NpGe2Si (P4/mmm) by DFT-r2SCAN => ΔE_f -0.30 eV atom⁻¹
BiLiO3(001) surface (C2/m) by band alignment in G0W0 (on r2SCAN's bands) => G0W0 ionization potential of the most stable surface 8.09 eV, G0W0 electron affinity 5.27 eV
CaScSn (I4/mmm) by DFT-PBE => ΔE_f -0.60 eV atom⁻¹
WO2Br2 (Pmc21) by r2SCAN+D4 => ρ 5.00 g cm⁻³, energy above the lowest-energy combination of other phases 14 meV per atom
PbFCl-type LaSF by DFT-HSE06 => theoretical minimum direct band gap 2.41 eV; vs measured: optical gap 3.0 eV (tetragonal, PbFCl type, diffuse reflectance)
GeSiS3 (P21/c) by r2SCAN+rVV10 => net magnetization 0.00 μ_B/atom
4H-Ag(20-23) surface by DFT-r2SCAN => specific surface energy 0.98 J/m^2; vs measured: Ag (Fm-3m): mean surface energy 1.14 J/m² (crystal-vapour)
H3CO–Si(μ-NH)Si–H surface dimer (strain ε = +2%) by VASP (PBE, initial state) => Si(2p) core-electron binding energy shift at the right atom 0.21 eV
CaZn2N2 (P-3m1) by DFT-r2SCAN => net magnetization 0.00 μ_B/atom
Ag3SbS4 (Pmn21) by DFT-HSE06 => theoretical minimum direct band gap 1.19 eV
Hf2Pd5Au (P4/mmm) by DFT-r2SCAN => net magnetization 0.00 μ_B/atom
rock-salt LaSb by r2SCAN+rVV10 => ρ 6.21 g cm⁻³, E_coh 5.03 eV atom⁻¹, density of states at the Fermi level 0.07 per eV per atom; vs measured: cohesive energy 913 kJ/mol (heats of formation)
OV⁰ in 3C-SiC with cap Ge+Ge at (−0.5, −0.5, −1.5)% strain by ΔSCF r2SCAN with transition dipole from the orbitals => inverse radiative decay rate 27.6 ns
Sr2NiNbO6 (I4/m) by DFT-r2SCAN (remark: the magnetic order is undecided) => net magnetization 0.00 μ_B/atom
Si with 40% Ge, doped with 10^20 cm⁻³ B, grown at 475 °C by VASP (PBEsol with hybrid band edges) => log10 of the hole concentration in cm⁻³ 20.00, μ − μ_sat 0.689 eV
SnS grown at 700 °C (anion share 1) with Na at a doping level of 10^19.5 cm⁻³ by VASP (PBEsol with hybrid band edges) => log10 of the hole concentration in cm⁻³ 19.93, acceptor binding energy 0.00140 eV, log10 of the number of compensating elementary charges per cm³ 14.89, μ − μ_sat -0.393 eV